Al4GaP3As2 (Cm), (010) surface, 7.8 Å film | DFT-HSE06 | mean NN distance: 2.354 Å | z_max − z_min of the slab's atomic positions: 6.517 Å | shortest interatomic distance d_min: 2.319 Å
AgAl2Au2Mg (11-20) surface (P-3m1), 9.0 Å thick | DFT-r2SCAN | mean NN distance: 2.686 Å | z_max − z_min of the slab's atomic positions: 6.893 Å | shortest interatomic distance d_min: 2.579 Å
BiInO3 (Pna21), (100) surface, 8.9 Å film | DFT-HSE06 | mean NN distance: 2.101 Å | z_max − z_min of the slab's atomic positions: 8.282 Å | shortest interatomic distance d_min: 2.019 Å
Co2Ag3Cu (P3m1), (11-20) surface, 8.1 Å film | DFT-PBEsol | mean NN distance: 2.464 Å | z_max − z_min of the slab's atomic positions: 7.174 Å | shortest interatomic distance d_min: 2.196 Å
MgSe3Zn2 (100) surface (I-4m2), 10.1 Å thick | DFT-HSE06 | mean NN distance: 2.454 Å | z_max − z_min of the slab's atomic positions: 8.527 Å | shortest interatomic distance d_min: 2.403 Å
Al4InSb5 (100) surface (I-4m2), 4.4 Å thick | DFT-HSE06 | mean NN distance: 2.632 Å | z_max − z_min of the slab's atomic positions: 3.021 Å | shortest interatomic distance d_min: 2.608 Å
Rh, (001) slab, ~9 Å thick, outermost Rh replaced by Ni | DFT-PBEsol | mean NN distance: 2.537 Å | z_max − z_min of the atomic positions: 7.066 Å | shortest interatomic distance between a substituted site and the remainder of the film: 2.501 Å
Cr6Rh5Pt (Immm), (001) surface, 16.7 Å film | DFT-PBEsol (remark: doubtful) | mean NN distance: 2.587 Å | z_max − z_min of the slab's atomic positions: 15.06 Å | shortest interatomic distance d_min: 2.556 Å